Simulation summary

Crystal & Symmetry & System & Method & Remark & Result \\
\hline
Ti3VCN3 & R3m & (11-20) surface, 4.4 Å film & HSE06 & - & average DOS within approximately ±0.2 eV of the Fermi level 0.332 states/eV per atom \\
ordered Hf0.6Zr0.4N & Cm & neutral Zr vacancy (site 1 of 2), 30-atom supercell, referenced to the pure elements & TM & doubtful: it includes the strain energy of another functional's geometry & energy of formation 3.40 eV \\
InSn3 & P-6m2 & (11-20) surface, 8.2 Å film & PBEsol & - & E_vac − E_F 3.99 eV \\
ordered Y2HfAs1.5P1.5 & Cm & - & PET-OMat-S (machine-learned potential) & - & isotropic shear modulus μ (Hill approximation) 60.82 GPa; aggregate Young's modulus Y (VRH) 150.4 GPa; frequency of the highest optical mode at Γ in the computed cell 306.9 cm⁻¹; alloy formation enthalpy from the P-3m1 parent compounds Y2HfP3 and Y2HfAs3 8.397 meV/atom; Hill-averaged Poisson ratio 0.236; aggregate compressional wave velocity V_P 5.196 km s⁻¹ \\